Calculated properties

CaOF (space group C2/m) (under biaxial strain of +2.4% in the (001) plane) was studied in DFT-HSE06, where its computed smallest direct gap equals 6.213 eV, its energy relative to the unstrained cell equals 6.377 meV/atom and its mean in-plane stress, positive in tension equals 3.137 GPa.